Computed values

Within HSE06@PBE, InBPSb (R3m, #160) (at a pressure of 3 GPa) is found to have a calculated band gap of 0.95 eV.

SnSi3 (P3m1, #156) (at a pressure of 2 GPa) was studied in GFN1-xTB (tight binding) (remark: without LO-TO splitting), where its highest zone-center phonon equals 467 cm⁻¹.

Within SevenNet-0 (machine-learned potential), Ba3Ti2SnO9 (Cmmm) (remark: without LO-TO splitting) is found to have a highest zone-center phonon of 678 cm⁻¹.

Within DFT-PBEsol, Au3CuSn4 (P2/m, #10) (+3% [001] uniaxial strain) is found to have a density of states within about 0.2 eV of the Fermi level of 0.342 states/eV per atom, an energy relative to the unstrained cell of 2.080 meV/atom and a uniaxial stress, positive in tension of 1.162 GPa.

Within DFT-r2SCAN, Si4CSn3 (Pm, #6) (uniaxially strained by +3% along [010], zero transverse strain) is found to have a mean distance to the nearest neighbour of 2.256 Å, a shortest distance from Sn to its first shell of neighbours of 2.280 Å and a longest distance from Sn to its first shell of neighbours of 2.778 Å.

Within HSEsol, PtMo3Te8 (Pmm2) is found to have a calculated band gap of 0.00 eV.

Within DFT-PBEsol, Mg2Hg3Te5 (Imm2, #44) (+0.75% [100]/[010] shear strain) is found to have a mean distance to the nearest neighbour of 2.798 Å, a shortest distance from Te to its first shell of neighbours of 2.786 Å and a longest distance from Te to its first shell of neighbours of 2.827 Å.

calcite-type GaBO3 (R-3c) was studied in mBJ, where its electron effective mass equals 0.55 electron masses.

Mn6ZnGeC2 (P4/mmm, #123) was studied in LAK (remark: doubtful: it includes the strain energy of another functional's geometry), where its formation energy equals 0.34 eV per atom.

Eu3FeC3 (P63/m, #176) was studied in PBE+U, where its formation energy equals 0.19 eV per atom.

Within DFT-r2SCAN, CsCl-type CsAu is found to have a hole mass (harmonic mean over directions) of 0.212 m_e.

RhPtPb4 (I422, #97) (+4.5% [001]/[110] shear strain) was studied in DFT-r2SCAN, where its density of states within about 0.2 eV of the Fermi level equals 0.541 states/eV per atom.

Within DFT-PBEsol, GaIn3Sb4 (Amm2, #38) is found to have an elastic Debye temperature of 201.7 K.

Within DFT-r2SCAN, In5AlN6 (P-4m2, #115) is found to have a lattice constant a of 3.453 Å, a lattice constant c of 14.74 Å, a density of 6.473 g/cm³, a mean distance to the nearest neighbour of 2.104 Å, a shortest distance from N to its first shell of neighbours of 1.950 Å and a longest distance from N to its first shell of neighbours of 2.163 Å.

SnBi (Cmce) was studied in DFT-PBE, where its formation energy equals 0.05 eV per atom.

Within DFT (LDA), ScAl3O6 (P-3m1, #164) (at a pressure of 8 GPa) is found to have a calculated smallest direct gap of 4.380 eV.

Mo2TiS5Se (P3m1, #156) was studied in rVV10, where its calculated band gap equals 0.00 eV.

NiPtAg6Cu8 (Pm, #6) ((010) in-plane biaxial strain of +2.4%) was studied in DFT-PBEsol, where its longest distance from Pt to its first shell of neighbours equals 2.845 Å and its strain normal to the (010) plane equals -1.772 %.

Within PET-OMat-S (machine-learned potential), Ni3SO6 (R3, #146) is found to have a bulk modulus of 157 GPa.

Within optB88-vdW, LaB2 (P6/mmm, #191) ((11-20) in-plane biaxial strain of +3%) is found to have a lowest optical phonon at the zone centre (negative if imaginary) of 256.6 cm⁻¹.

Hg3SeTe2 (Imm2, #44) was studied in Stillinger-Weber (force field), where its shear modulus (Hill average) equals 15.58 GPa, its Young's modulus (Hill average) equals 41.91 GPa, its Poisson's ratio (Hill average) equals 0.345, its longitudinal speed of sound in a polycrystal equals 2.841 km/s, its transverse speed of sound in a polycrystal equals 1.382 km/s and its elastic Debye temperature equals 146.0 K.

WO3 (Pm-3m, #221) (-3% [111] uniaxial strain) was studied in GW (G0W0@PBE), where its calculated band gap equals 0.87 eV. In experiments on unstrained WO3 (γ, monoclinic I), the band gap is 2.6 eV (298 K).

Within mBJ, HfSn3O8 (P-4m2, #115) is found to have a calculated band gap of 2.69 eV.

Within DFT (LDA), B3NPAs (P3m1) is found to have a volume of 10.3 Å³ per atom.